DFT results

r2SCAN with semicore states predicts that an O atom (bonded to 2 Ga and 3 Zn at 1.86 to 2.35 Å) in amorphous InGaZnO4 of low density (5.53 g/cm³) (defect-free, quenched sample 3) (remark: such values missed their lab check; a learned potential made the glass) has a quadrupole coupling C_Q of ¹⁷O of 1.05 MHz.
r2SCAN+rVV10 gives a gain peak (mostly the symmetric C-H stretch of CH3 bonded to N) in the infrared difference spectrum (after less before, reacting groups only, field normal to the surface, 20 cm-1 line width) of the step O-H* + SiMe2(NMe2)2 → O-SiMe2(NMe2)* + HNMe2 on α-cristobalite SiO₂(101) surface with 4.9 single silanol groups per nm² (1.6 nm² cell) (remark: such values missed their lab check in r2SCAN+rVV10; the product may have lower forms) a harmonic wavenumber of 2972 cm-1.